DFT results

HSE06 run on interstitial O near the interface of amorphous HfO2 on amorphous In3GaZn2O8, 1.4 Å into the amorphous HfO2 from interface 2, bonded to 2 Hf + 1 O at charge 0, bonded to 2 Hf + 1 Zn at charge -2 (remark: one site in one model; one charge is only metastable; the defect moves or rebonds away from this site; not converged with the cell's size; this method missed its lab check) finished: 0/-1 trap level above the valence band edge of amorphous In3GaZn2O8 = 2.72 eV, energy from the 0/-1 transition level up to the amorphous In3GaZn2O8 CBM = -0.46 eV, 0/-1 trap level above the valence band edge of amorphous HfO2 = 2.67 eV, energy from the 0/-1 transition level up to the amorphous HfO2 CBM = 2.89 eV
r²SCAN run on substitutional C on an O site near the amorphous Al2O3/amorphous In3GaZn2O8 interface, within non-crystalline In3GaZn2O8, 5.3 Å from interface no. 1 (remark: one site in one model; one charge is only metastable; the glass itself may hold the carrier; includes a wider rearrangement of the stack; an unsure charge correction; the same calculation in HSE06 missed its lab check) finished: +6/+4 trap level above the valence band edge of amorphous In3GaZn2O8 = 1.73 eV